Relaxed structures from a DFT study of these cases:
- an O vacancy with added S near the interface of amorphous HfO2 on amorphous InGaZnO4
- an O vacancy near the interface of amorphous HfO2 on amorphous InGaZnO4

They can include metastable forms and reference structures, such as a clean host or a free molecule. Learned potentials proposed many of the starting structures, and made any amorphous part.

A periodic cell (Ga20Hf40In20O159SZn20, charge +3, net moment 1 μB), relaxed in r2SCAN:
260
Lattice="11 0 0 0 11 0 0 0 26.3517" pbc="T T T"
O 7.856 0.99 0.025
O 6.067 8.337 0.07
In 1.717 9.269 0.271
O 4.352 5.677 0.432
O 5.157 0.045 0.455
Ga 0.838 4.319 0.743
O 3.447 8.235 0.689
In 9.464 2.174 0.916
O 10.32 5.547 0.889
Zn 5.23 1.992 1.021
O 0.232 7.913 1.119
O 7.587 9.755 1.526
Zn 6.991 7.516 1.625
O 7.172 5.427 1.711
O 0.735 10.274 1.846
In 1.863 1.027 1.938
In 4.835 9.559 1.855
In 9.681 9.582 1.876
O 0.752 2.837 2.005
O 1.831 5.362 1.983
Zn 7.262 0.574 2.076
O 3.653 2.132 2.193
O 6.668 2.419 2.296
Ga 8.978 5.506 2.292
In 3.641 6.573 2.263
O 8.819 7.469 2.26
Ga 0.667 6.766 2.505
O 9.263 0.811 2.616
O 9.221 3.647 2.68
O 5.368 7.742 2.782
O 3.192 10.431 2.837
Zn 2.937 3.744 2.911
Zn 6.194 4.181 2.922
O 1.995 7.826 3.15
O 4.497 4.86 3.446
O 5.84 10.87 3.399
Ga 1.604 9.609 3.604
Zn 4.209 0.921 3.731
O 10.457 5.933 3.651
In 0.113 3.85 3.813
Zn 8.144 2.44 3.867
O 10.363 9.305 3.929
O 1.243 0.615 4.098
O 7.704 6.02 4.494
In 9.159 7.629 4.527
In 10.213 0.398 4.602
O 2.004 4.018 4.599
In 5.82 7.228 4.764
Ga 6.858 10.412 4.837
O 3.703 6.828 4.937
O 6.751 3.316 4.974
O 7.331 8.688 4.962
O 8.187 0.725 5.207
O 10.234 2.628 5.214
O 3.743 1.744 5.394
In 3.68 4.813 5.545
O 2.088 9.44 5.458
Ga 7.296 4.836 5.849
In 2.045 0.636 6.113
Zn 5.43 2.189 6.062
Ga 3.037 8.015 6.13
O 6.005 0.128 6.315
O 5.678 5.63 6.297
O 9.971 7.557 6.469
O 10.995 10.769 6.495
O 4.805 8.493 6.683
Zn 0.451 8.827 6.772
Ga 10.675 3.07 6.953
Ga 7.76 1.018 7.08
O 8.376 4.929 7.345
O 0.119 4.787 7.414
O 1.877 7.444 7.425
Ga 4.924 10.162 7.456
O 1.037 1.945 7.648
O 3.33 4.469 7.571
Ga 9.813 6.119 7.551
O 6.487 2.299 7.669
Zn 5.613 6.987 7.702
O 3.196 10.747 7.728
O 9.219 2.201 7.766
Zn 1.794 5.607 8.059
O 8.5 10.646 8.07
In 10.449 0.424 8.43
O 7.234 7.297 8.689
O 0.691 9.601 8.845
In 7.817 3.517 8.871
O 5.802 10.433 9.02
Zn 2.049 2.31 9.218
Ga 4.245 4.556 9.24
O 4.524 6.484 9.201
In 7.594 9.224 9.229
O 10.295 6.708 9.293
Ga 2.472 10.058 9.304
Zn 5.504 1.363 9.451
O 3.975 2.699 9.618
O 6.129 4.53 9.987
Ga 10.955 8.357 10.004
O 2.457 5.383 10.089
O 3.691 8.965 10.144
O 7.166 2.013 10.23
O 2.238 0.531 10.336
O 10.168 0.983 10.4
O 9.062 4.015 10.539
In 6.34 6.641 10.537
Ga 3.192 7.151 10.486
O 9.348 9.08 10.563
Ga 9.679 5.734 10.739
O 1.32 2.797 11.008
O 1.423 7.881 11.031
O 6.588 8.796 11.113
In 8.345 0.709 11.244
Ga 4.993 9.788 11.285
O 5.119 0.624 11.383
Zn 0.702 0.632 11.555
In 3.485 1.874 11.62
Zn 6.816 3.425 11.635
Ga 1.759 4.459 11.622
O 8.219 6.449 11.602
O 4.558 6.761 11.807
O 0.052 5.278 11.895
O 3.498 3.951 12.242
In 9.991 3.266 12.337
In 8.573 8.474 12.456
O 0.474 10.008 12.634
O 8.008 2.252 12.782
Ga 4.478 5.318 12.878
Ga 1.13 8.327 12.893
O 8.173 10.566 12.932
O 4.426 9.366 13.027
O 6.227 4.592 13.115
O 10.771 1.563 13.196
O 10.445 7.549 13.333
O 2.698 1.081 13.376
O 2.1 6.767 13.478
O 1.15 3.968 13.637
Zn 7.842 5.805 13.596
O 7.373 7.639 13.898
Zn 10.232 10.701 13.875
O 9.439 4.627 13.957
Zn 5.725 8.419 13.964
Hf 0.281 5.821 14.106
Zn 3.299 10.394 14.144
Hf 7.442 1.056 14.416
Hf 1.381 2.149 14.43
O 5.625 2.25 14.71
O 4.366 5.597 14.746
O 1.993 8.891 14.817
Hf 5.729 4.18 15.254
O 8.908 10.893 15.323
Hf 3.115 7.216 15.351
O 0.63 0.336 15.539
O 6.075 10.917 15.503
O 8.353 2.392 15.647
O 7.357 5.241 15.688
O 1.708 5.793 15.839
O 4.911 8.251 15.808
O 2.779 2.669 15.856
O 10.997 2.777 15.905
O 10.219 6.057 15.911
Hf 9.357 4.197 16.066
O 3.34 10.847 16.072
Hf 4.506 1.424 16.329
Hf 9.907 1.136 16.525
Hf 1.397 9.802 16.636
O 7.611 8.143 16.789
Hf 6.097 9.531 16.926
O 5.25 3.517 17.054
O 10.901 8.319 17.096
O 2.514 7.865 17.255
Hf 1.755 3.362 17.52
Hf 7.35 6.285 17.542
Hf 0.644 6.447 17.455
O 10.942 4.37 17.596
O 8.454 4.628 17.841
O 10.378 10.657 17.83
O 5.637 0.985 17.954
Hf 9.169 8.862 18.094
O 5.395 6.463 18.159
O 9.264 1.996 18.271
O 3.332 2.179 18.301
O 2.201 10.322 18.369
O 7.694 10.28 18.35
O 2.117 5.151 18.602
O 5.114 9.501 18.691
O 0.885 2.089 18.765
O 8.301 7.197 19.041
Hf 5.174 2.804 19.05
Hf 3.295 8.62 19.163
Hf 9.867 3.758 19.263
O 10.556 6.066 19.315
S 5.317 5.409 19.38
Hf 9.677 0.479 19.669
Hf 2.424 0.876 19.72
O 1.478 7.794 19.726
Hf 6.256 0.03 19.846
O 9.941 9.168 19.924
O 6.825 2.265 20.084
O 4.487 1.161 20.36
O 8.49 4.684 20.405
Hf 1.321 5.785 20.407
O 0.467 0.252 20.672
O 4.462 3.822 20.721
O 2.832 9.963 20.684
O 8.089 0.016 20.834
O 9.608 2.224 20.803
O 0.331 4.073 20.774
O 4.062 7.63 20.758
Hf 9.205 6.529 20.913
Hf 0.651 9.151 21.155
O 2.252 2.126 21.381
O 5.94 9.853 21.519
Hf 7.485 3.414 21.686
O 0.051 7.017 21.766
O 7.898 7.752 21.792
Hf 0.337 2.26 21.913
Hf 4.502 5.781 21.889
O 6.452 5.173 22.149
O 2.415 5.856 22.062
Hf 4.075 9.207 22.337
Hf 4.093 2.266 22.354
Hf 7.91 9.69 22.409
O 2.009 8.651 22.642
O 10.073 9.511 22.57
O 6.11 2.359 22.827
O 8.906 5.533 22.808
O 3.969 0.205 22.852
O 5.06 7.363 23.129
O 4.066 4.229 23.223
O 8.608 2.874 23.282
O 0.576 0.797 23.452
Hf 7.236 6.644 23.536
Hf 1.425 6.944 23.539
O 0.348 3.379 23.554
O 8.496 0.038 23.986
O 7.29 8.664 24.09
O 3.237 2.08 24.306
Hf 9.627 4.372 24.396
Hf 10.369 10.396 24.426
O 6.091 0.241 24.542
O 3.923 9.23 24.522
Hf 7.228 1.963 24.618
O 0.01 5.982 24.637
O 2.917 6.319 24.685
O 5.852 5.753 24.845
Hf 4.091 0.21 24.917
O 0.565 8.572 24.912
Hf 1.165 2.021 25.032
Hf 3.973 4.29 25.227
O 8.444 6.242 25.228
Hf 4.555 7.368 25.383
O 5.523 2.971 25.692
O 8.198 3.541 25.676
Hf 7.245 9.974 25.783
O 10.751 0.765 25.92
O 10.709 3.298 25.944
Hf 10.088 7.23 25.936
O 9.269 9.213 25.924
O 2.224 3.659 26.02
O 2.342 0.354 26.115
Zn 6.883 4.873 26.255

A periodic cell (Ga20Hf40In20O159SZn20, charge +3, net moment 1 μB), relaxed in r2SCAN:
260
Lattice="11 0 0 0 11 0 0 0 26.3517" pbc="T T T"
O 7.82 1.009 0.062
O 5.953 8.377 0.084
In 1.649 9.3 0.248
O 5.155 0.046 0.468
O 4.234 5.706 0.458
O 3.353 8.26 0.739
Ga 0.833 4.304 0.769
In 9.423 2.168 0.947
O 10.285 5.53 0.854
Zn 5.235 1.992 1.047
O 0.171 7.938 1.113
Zn 6.965 7.508 1.567
O 7.55 9.739 1.553
O 7.141 5.412 1.714
In 4.811 9.545 1.863
In 9.656 9.58 1.884
O 0.719 10.284 1.868
In 1.863 1.027 1.97
O 1.784 5.367 2.013
Zn 7.244 0.555 2.126
O 0.772 2.846 2.053
O 3.657 2.126 2.225
Ga 8.949 5.498 2.286
In 3.59 6.579 2.318
O 8.784 7.456 2.265
O 6.654 2.398 2.353
Ga 0.62 6.785 2.487
O 9.246 0.8 2.636
O 9.209 3.64 2.683
O 5.349 7.72 2.779
Zn 2.91 3.729 2.937
Zn 6.163 4.174 2.897
O 3.186 10.428 2.867
O 1.942 7.815 3.187
O 5.826 10.843 3.436
O 4.48 4.842 3.462
O 10.427 5.931 3.64
Ga 1.591 9.607 3.612
Zn 4.214 0.918 3.754
In 0.1 3.867 3.831
Zn 8.133 2.445 3.894
O 10.334 9.299 3.94
O 1.232 0.608 4.121
O 7.698 5.987 4.499
In 9.14 7.614 4.527
In 10.204 0.386 4.619
O 1.99 4.01 4.634
In 5.82 7.19 4.747
O 3.697 6.814 4.935
Ga 6.844 10.38 4.87
O 6.756 3.279 5.035
O 7.314 8.656 4.995
O 8.181 0.691 5.231
O 10.219 2.627 5.219
O 3.751 1.737 5.423
O 2.078 9.429 5.471
In 3.682 4.793 5.559
Ga 7.298 4.818 5.87
In 2.048 0.621 6.121
Zn 5.44 2.16 6.1
Ga 3.03 8 6.13
O 5.677 5.617 6.304
O 6.015 0.09 6.369
O 9.966 7.537 6.469
O 10.989 10.757 6.517
O 4.79 8.465 6.711
Zn 0.438 8.813 6.767
Ga 10.688 3.057 6.954
Ga 7.78 0.983 7.097
O 0.129 4.77 7.428
O 8.392 4.9 7.358
O 1.874 7.435 7.432
Ga 4.921 10.123 7.495
O 3.344 4.473 7.589
Ga 9.82 6.104 7.557
O 1.044 1.927 7.656
O 6.506 2.255 7.715
Zn 5.616 6.97 7.709
O 3.201 10.745 7.734
O 9.24 2.168 7.769
Zn 1.803 5.599 8.071
O 8.515 10.627 8.116
In 10.461 0.422 8.461
O 7.277 7.258 8.658
In 7.868 3.477 8.893
O 0.677 9.585 8.864
O 5.81 10.371 9.07
Zn 2.078 2.279 9.212
In 7.65 9.166 9.242
Ga 4.274 4.502 9.256
O 4.604 6.417 9.251
O 10.341 6.697 9.296
Ga 2.459 10.014 9.277
Zn 5.59 1.377 9.429
O 3.996 2.643 9.566
O 6.183 4.449 10.019
Ga 10.987 8.332 10.041
O 3.721 8.895 9.997
O 2.494 5.379 10.103
O 7.279 1.941 10.256
O 2.284 0.476 10.352
O 10.198 0.96 10.455
O 9.157 3.97 10.506
In 6.436 6.562 10.51
Ga 3.247 7.127 10.493
O 9.377 9.057 10.616
Ga 9.76 5.683 10.73
O 1.304 2.77 10.981
O 1.475 7.867 11.053
O 6.61 8.747 11.106
Ga 5.031 9.82 11.072
O 5.226 0.639 11.329
In 8.382 0.581 11.304
Zn 0.752 0.563 11.563
In 3.549 1.782 11.597
Ga 1.831 4.404 11.616
O 8.301 6.404 11.575
Zn 6.906 3.297 11.68
O 0.114 5.225 11.895
O 4.652 6.723 11.863
O 3.621 3.861 12.063
In 10.118 3.145 12.245
In 8.652 8.412 12.535
O 0.536 9.962 12.65
O 8.165 2.17 12.809
Ga 4.6 5.161 12.794
O 4.336 9.373 12.759
Ga 1.181 8.286 12.922
O 8.319 10.495 13.048
O 6.321 4.491 13.125
O 10.959 1.534 13.24
O 2.889 1.052 13.435
O 10.497 7.485 13.354
Zn 5.591 8.116 13.364
Zn 7.931 5.701 13.544
O 2.108 6.71 13.493
O 1.371 3.95 13.565
O 7.297 7.512 13.796
O 9.539 4.523 13.944
Zn 10.436 10.695 13.975
Hf 0.307 5.705 14.08
Zn 3.4 10.291 14.13
Hf 1.562 2.155 14.44
Hf 7.725 1.029 14.527
O 4.295 5.412 14.61
O 5.853 2.296 14.819
O 2.037 8.849 14.819
Hf 5.75 4.221 15.333
Hf 3.097 7.026 15.299
O 4.807 8.158 15.281
O 9.221 10.923 15.449
O 0.892 0.341 15.619
O 7.452 5.206 15.63
O 6.383 10.999 15.637
O 8.609 2.36 15.742
O 2.966 2.573 15.936
O 0.212 2.889 15.862
O 1.712 5.589 15.874
O 10.255 6.031 15.887
Hf 9.387 4.206 16.123
O 3.877 10.645 16.075
Hf 4.752 1.456 16.369
Hf 5.663 9.41 16.524
Hf 1.366 9.647 16.638
Hf 10.227 1.226 16.696
O 7.416 8.255 16.709
O 5.12 6.193 16.951
O 10.856 8.305 17.042
O 5.359 3.502 17.16
O 2.503 7.801 17.206
Hf 7.244 6.329 17.424
Hf 0.607 6.41 17.437
Hf 1.793 3.387 17.487
O 10.848 4.262 17.716
O 8.381 4.734 17.877
Hf 9.042 8.982 17.919
O 10.395 10.613 17.919
O 5.608 1.056 18.13
O 0.913 1.772 18.281
O 9.243 1.995 18.334
O 2.311 10.268 18.26
O 5.147 9.328 18.511
O 3.278 2.406 18.576
O 2.039 5.222 18.583
S 4.966 6.193 18.562
O 7.83 10.436 18.553
O 8.2 7.322 18.87
Hf 5.273 2.946 19.221
O 10.549 6.172 19.223
Hf 3.274 8.551 19.176
Hf 9.625 3.818 19.367
Hf 2.312 0.875 19.56
Hf 9.459 0.48 19.692
O 1.452 7.866 19.738
Hf 6.136 10.808 19.779
O 9.817 9.008 19.912
O 7.072 3.161 20.031
Hf 1.217 5.77 20.387
O 0.427 0.236 20.548
O 4.871 1.344 20.524
O 0.381 3.967 20.606
O 4.375 4.141 20.623
Hf 9.184 6.987 20.642
O 2.988 10.022 20.596
O 8.736 5.032 20.704
O 9.643 2.201 20.817
O 4.021 7.506 20.764
O 7.851 0.171 20.927
Hf 0.578 9.193 21.125
O 2.291 2.025 21.311
O 5.858 9.682 21.471
O 10.945 7.081 21.722
Hf 0.366 2.217 21.885
Hf 7.5 3.829 21.915
Hf 4.33 5.744 21.945
O 7.906 7.792 21.933
O 6.301 5.455 22.073
O 2.231 5.865 22.097
Hf 4.118 2.246 22.362
Hf 4.013 9.214 22.379
O 9.986 9.608 22.505
Hf 7.812 9.77 22.459
O 1.937 8.696 22.572
O 4.025 0.209 22.86
O 6.116 2.586 22.893
O 8.45 5.286 23.235
O 4.907 7.43 23.23
O 8.692 2.754 23.308
O 3.952 4.207 23.253
O 0.581 0.775 23.436
O 0.395 3.355 23.531
Hf 1.291 6.999 23.538
Hf 7.059 6.751 23.621
O 8.449 0.072 24.021
O 7.137 8.789 24.109
O 3.21 2.037 24.297
Hf 9.678 4.211 24.405
Hf 10.321 10.413 24.422
O 6.062 0.292 24.535
O 10.794 6.028 24.536
Hf 7.24 1.972 24.606
O 3.764 9.283 24.576
O 2.753 6.39 24.711
O 5.706 5.731 24.865
O 0.49 8.605 24.884
Hf 4.076 0.231 24.953
Hf 1.184 1.983 25.043
Hf 3.979 4.279 25.274
Hf 4.401 7.389 25.431
O 8.176 6.584 25.466
O 5.474 2.957 25.723
O 8.191 3.551 25.704
Hf 7.191 10.009 25.822
O 10.744 0.734 25.906
Hf 9.977 7.242 25.948
O 9.226 9.272 25.937
O 10.726 3.235 25.988
O 2.213 3.642 26.038
O 2.327 0.397 26.162
Zn 6.955 4.987 26.203

A periodic cell (Ga20Hf40In20O159SZn20, charge +4), relaxed in r2SCAN:
260
Lattice="11 0 0 0 11 0 0 0 26.3517" pbc="T T T"
O 7.847 1.004 0.083
O 6.024 8.378 0.139
In 1.671 9.274 0.294
O 5.12 0.096 0.546
O 4.334 5.702 0.478
O 3.404 8.242 0.749
Ga 0.78 4.314 0.768
O 10.241 5.518 0.808
In 9.467 2.131 0.989
Zn 5.217 2.045 1.087
O 0.18 7.892 1.119
O 7.599 9.767 1.543
O 7.13 5.431 1.698
Zn 6.954 7.508 1.654
In 4.82 9.569 1.909
In 9.669 9.552 1.911
O 0.72 10.255 1.897
In 1.846 1.024 1.998
O 0.698 2.819 2.021
O 1.782 5.367 1.995
Zn 7.242 0.574 2.134
O 3.623 2.151 2.245
Ga 8.945 5.488 2.25
In 3.607 6.59 2.302
O 8.776 7.452 2.296
O 6.62 2.412 2.41
Ga 0.641 6.785 2.528
O 9.24 0.796 2.683
O 9.18 3.642 2.685
O 5.341 7.742 2.824
Zn 2.914 3.77 2.924
O 3.182 10.444 2.889
Zn 6.197 4.209 2.973
O 1.972 7.819 3.192
O 4.483 4.891 3.493
O 5.832 10.849 3.465
O 10.422 5.915 3.624
Ga 1.606 9.607 3.643
Zn 4.219 0.947 3.767
In 0.077 3.846 3.822
Zn 8.134 2.447 3.943
O 10.347 9.274 3.966
O 1.22 0.617 4.139
O 7.654 5.965 4.511
In 9.113 7.591 4.518
In 10.193 0.366 4.64
O 1.972 4.02 4.602
In 5.801 7.185 4.793
Ga 6.829 10.365 4.904
O 3.691 6.876 5.021
O 7.3 8.64 5.022
O 6.737 3.285 5.083
O 10.16 2.632 5.21
O 8.171 0.668 5.264
O 3.76 1.736 5.452
In 3.637 4.841 5.548
O 2.108 9.459 5.497
Ga 7.273 4.826 5.923
In 2.054 0.616 6.138
Zn 5.453 2.137 6.137
Ga 3.057 8.06 6.236
O 6.03 0.05 6.431
O 5.676 5.662 6.382
O 9.962 7.537 6.437
O 10.978 10.765 6.537
Zn 0.411 8.841 6.733
Ga 10.647 3.065 6.935
O 4.796 8.5 6.863
Ga 7.786 0.916 7.13
O 0.147 4.771 7.378
O 8.405 4.903 7.372
O 3.239 4.545 7.544
Ga 9.84 6.085 7.494
O 1.833 7.53 7.49
O 1 1.934 7.629
Ga 4.944 10.166 7.626
O 9.245 2.137 7.789
O 6.531 2.186 7.757
Zn 5.697 7.014 7.796
O 3.225 10.807 7.793
Zn 1.74 5.698 8.116
O 8.555 10.575 8.141
In 10.459 0.447 8.513
In 7.887 3.412 8.935
O 7.216 7.322 8.95
O 0.72 9.697 8.899
Zn 2.066 2.406 9.091
Ga 4.248 4.568 9.111
O 10.372 6.757 9.206
O 5.828 10.495 9.209
O 4.617 6.491 9.314
In 7.704 9.222 9.392
Ga 2.501 10.109 9.355
Zn 5.62 1.571 9.471
O 3.916 2.741 9.525
O 6.112 4.401 9.525
O 2.485 5.558 10.05
Ga 0.073 8.338 9.956
O 3.818 9.076 10.143
O 2.167 0.608 10.348
O 9.294 4.082 10.319
O 7.391 1.947 10.431
Ga 3.348 7.26 10.506
O 10.102 1.017 10.584
In 6.409 6.162 10.566
Ga 9.766 5.797 10.654
O 9.529 9.047 10.674
O 1.301 3.018 10.87
O 1.564 7.992 10.998
Ga 5.159 10.153 11.151
O 5.13 1.033 11.402
O 7.02 9.611 11.402
Zn 0.658 0.384 11.556
In 8.312 0.412 11.572
In 3.32 1.999 11.553
Ga 1.855 4.667 11.578
O 8.29 6.478 11.552
In 10.338 3.042 11.789
O 0.144 5.446 11.796
Zn 6.448 2.647 12.036
O 3.577 4.05 12.049
O 4.784 6.805 11.966
O 6.306 4.527 12.492
In 8.73 8.382 12.562
O 4.559 9.599 12.818
Ga 4.625 5.184 12.945
Ga 1.27 8.288 12.865
O 0.961 10.073 12.855
O 7.555 1.574 13.195
O 10.85 1.56 13.177
Zn 7.853 5.396 13.257
O 10.565 7.609 13.301
O 2.809 1.216 13.407
O 2.141 6.676 13.374
Zn 5.584 8.11 13.39
O 8.812 10.311 13.423
O 1.315 4.04 13.485
O 9.535 4.343 13.588
Hf 0.209 5.762 13.947
O 7.41 7.379 13.934
Zn 3.172 10.368 13.893
Zn 10.623 10.677 14.141
Hf 1.404 2.267 14.376
O 4.276 5.406 14.752
O 2.084 8.826 14.784
Hf 7.733 0.528 14.874
O 4.883 7.943 15.206
Hf 2.974 7.064 15.29
O 5.564 2.663 15.41
O 7.333 4.966 15.358
O 9.722 6.116 15.456
O 5.968 0.022 15.615
O 0.846 0.434 15.611
Hf 9.152 3.984 15.611
O 8.573 2.101 15.807
O 0.086 3.066 15.814
O 1.292 5.964 15.786
O 2.794 2.541 15.857
Hf 7.747 6.971 15.988
O 3.589 10.579 16.028
O 9.285 10.671 15.966
Hf 5.456 4.449 16.105
Hf 4.46 1.372 16.442
O 7.301 8.874 16.431
Hf 5.301 9.328 16.58
Hf 1.586 9.798 16.668
Hf 10.295 1.38 16.887
O 0.148 8.404 16.962
O 3.098 8.089 17.131
O 6.07 6.368 17.22
Hf 10.844 6.386 17.337
O 9.72 4.547 17.45
Hf 2.101 3.472 17.506
O 4.148 4.097 17.588
O 8.952 7.318 17.563
Hf 9.207 9.334 17.669
O 6.681 4.048 17.974
O 10.705 10.788 18.047
O 5.611 1.203 18.066
O 1.53 5.25 18.3
O 3.213 2.006 18.447
O 0.628 2.441 18.359
O 2.365 10.288 18.412
O 9.189 1.947 18.478
S 6.656 5.576 18.583
O 5.181 9.416 18.612
O 7.936 10.553 18.653
Hf 3.376 8.441 19.139
Hf 5.13 2.929 19.163
Hf 10.073 3.683 19.301
O 10.464 6.074 19.395
O 1.425 7.959 19.694
Hf 9.578 0.421 19.824
O 9.859 9.171 19.824
Hf 6.308 0.074 19.861
Hf 2.615 0.643 19.918
O 3.654 6.657 20.08
O 6.785 2.316 20.225
O 8.52 4.584 20.288
Hf 1.433 5.968 20.281
O 4.556 1.167 20.482
O 0.579 0.189 20.686
O 0.503 4.091 20.744
O 3.24 9.815 20.674
O 4.342 3.805 20.775
O 9.717 2.223 20.912
Hf 9.249 6.365 21.047
O 8.017 0.141 21.096
Hf 0.456 9.123 21.103
O 2.31 2.047 21.425
O 5.931 9.775 21.491
Hf 7.57 3.411 21.732
Hf 4.396 5.615 21.78
O 0.053 7.004 21.755
O 7.926 7.671 21.751
Hf 0.43 2.316 21.974
O 6.422 5.15 22.078
O 2.324 5.796 22.107
Hf 4.135 2.296 22.416
Hf 7.848 9.633 22.441
Hf 4.105 9.293 22.481
O 2.032 8.661 22.557
O 9.997 9.473 22.578
O 8.868 5.35 22.757
O 4.942 7.357 22.839
O 6.135 2.431 22.927
O 3.997 0.238 22.956
O 4.027 4.225 23.268
O 8.664 2.801 23.373
O 0.561 0.797 23.494
Hf 7.126 6.602 23.473
Hf 1.453 6.962 23.508
O 0.389 3.396 23.621
O 7.093 8.619 24.068
O 8.435 10.953 24.055
O 3.235 2.098 24.393
Hf 10.346 10.386 24.437
Hf 9.617 4.348 24.469
O 6.063 0.277 24.628
O 10.992 6.004 24.577
O 3.906 9.252 24.617
Hf 7.241 1.978 24.664
O 2.905 6.345 24.726
O 5.773 5.835 24.828
O 0.555 8.607 24.915
Hf 4.077 0.258 25.032
Hf 1.142 1.992 25.085
O 8.427 6.26 25.104
Hf 3.893 4.322 25.262
Hf 4.509 7.4 25.465
O 8.141 3.586 25.705
O 5.489 3.069 25.784
Hf 7.239 9.976 25.806
Hf 10.062 7.223 25.883
O 9.217 9.162 25.894
O 10.728 0.705 25.958
O 10.664 3.239 25.977
O 2.169 3.674 26.061
O 2.315 0.366 26.189
Zn 6.747 4.841 26.261
